Q: What does r²SCAN give for the (010) facet of monoclinic Bi5Y6Te in C2/m, monoclinic (6.6-Å-thick slab)?
A: The E_vac − E_F is 3.71 eV.